Computed values

Calculations on CuZnAs (F-43m) with r2SCAN+rVV10 yield a formation energy from the elements of -0.1 eV atom⁻¹. With DFT-PBEsol, we obtain for Ga_Ge in NiIn2GeO6 (R3) (on 1 of 4 sublattice sites) a substitutional energy of 0.2 eV. With DFT-HSE06, we obtain for the (110) surface of Sc2TiAs3 (I4/mmm) (10.6 Å film) (remark: doubtful: it includes the strain energy of another functional's geometry) a specific surface energy of 0.6 J m⁻². With DFT-HSE06, we obtain for a (0 1 0)-oriented Ba6O5F surface (C2/m) (17.4 Å thick layer) (remark: doubtful: it includes the strain energy of another functional's geometry) a specific surface energy of 0.8 J m⁻². Calculations on SrCaMgPSb (Cmc21) with PBEsol+D3 yield a CBM effective mass of 0.28 m_e. Calculations on Nowotny–Juza LiMgAs with DFT-r2SCAN yield a bulk modulus B of 50 GPa. With DFT-PBEsol, we obtain for vanadium incorporated on the W sublattice in WN2 (Fd-3m) (25% V substitution) (remark: doubtful) a net spin magnetization integrated over the cell of 0.129 μ_B and a largest atomic spin magnetic moment of 0.015 μ_B. Calculations on a neutral Ta vacancy in TiTaWRu (P4mm) (32-atom cell) with r2SCAN+SOC yield a DOS within ~0.4 eV of E_F of 0.642 states/eV per atom. Calculations on a (11-20)-oriented K2MgCoH6 surface (P-3m1) (11.5 Å thick layer) with SG4 (remark: doubtful: it includes the strain energy of another functional's geometry) yield a specific surface energy of 0.2 J m⁻². Calculations on Sb_Co (6-fold site) in Hf4Co7Ge6 (Im-3m) (on 1 of 14 sublattice sites) with PBEsol+DMFT yield a maximum long-time d-shell magnetic moment in the paramagnetic phase of 0.238 μ_B and a largest instantaneous d-shell magnetic moment of 1.423 μ_B. Calculations on FeBi2HfO6 (P21/c) with DFT-HSE06 yield a computed electronic band gap of 2.9 eV. Calculations on the (100) surface of Bi2CuO4 (I4/mmm) (7.8 Å film) with HISS yield a DOS within ~0.2 eV of E_F of 0.246 states/eV per atom. With DFT-r2SCAN, we obtain for WRh2 (Pnma) a formation energy from the elements of -0.3 eV atom⁻¹. Calculations on a (10-10)-oriented film of Ti3Ni3GeSi2 (slab thickness of about 10 Å, indexed in the ordered cell, Si atoms nearest the surface replaced with Sn) with DFT-HSE06 yield a DOS within ~0.2 eV of E_F of 0.498 states/eV per atom. With GLLB-SC, we obtain for Sc4Se3Te3 (C2/m) a directional harmonic mean hole mass ⟨1/m_h*⟩⁻¹ of 0.373 m_e. With DFT-r2SCAN, we obtain for Cu2NiIn (Cmcm) a refractive index at 589 nm of 2.504, a refractive index at 193 nm of 1.218 and an optical extinction coefficient at a wavelength of 193 nm of 1.876.